Simulation summary

| crystal | functional | remark | result |
|---|---|---|---|
| Sr0.5Ta0.5O1.5N0.17/4H-SiC insulator-semiconductor interface | r2SCAN with hybrid band edges | a learned potential made the glass | valence-band offset ΔEv (barrier for holes) 2.49 eV |
| NbTl on amorphous Al2O3 | r2SCAN with HSE06 band edges | a learned potential made the glass; doubtful | Schottky barrier to the valence band 4.08 eV |